First-principles data

Task: estimate the transition-state theory on r2SCAN+rVV10 result for the reaction MoCl5 → MoCl4* + Cl* at a full inhibitor layer of hexanethiol (bound by HexSH → C6H13S* + ½ H2; 5.9 per nm²) on clean (110) surface of molybdenum (at a gas pressure of 10 Pa, in a 1.54 nm² simulation cell) (remark: not checked against measurements; each molecule is taken to wait as the bound ion; from a constrained structure, not a true saddle; the adsorbed precursor is ionized, so this holds only at about one per cell; the inhibitors move aside, over an unknown barrier; the product can fall back, so it assumes a further step that takes 1 s; the top may be a constrained point on the way into the layer; with estimated vibrations).
Answer: log10 of the net rate per site in s⁻¹, ignoring competing reactions (250 °C) -9.4, log10 of the net rate per site in s⁻¹, ignoring competing reactions (400 °C) -7.3 and log10 of the net rate per site in s⁻¹, ignoring competing reactions (550 °C) -7.8